Simulation summary

wurtzite gallium nitride in P6_3mc, arsenic–arsenic complex (AsN–AsN), charge +1, spin 1/2, about Cs symmetry, nucleus: Ga with 2 N at 1.87 Å and 2 As at 2.29 Å, 2.29 Å from the atom with the most spin by PBEsol on HSE06 geometries (remark: the isotropic part lacks core polarization) => isotropic ⁶⁹Ga hyperfine coupling a -21.1 MHz, axial ⁶⁹Ga hyperfine coupling b (A∥ = a + 2b) 24.8 MHz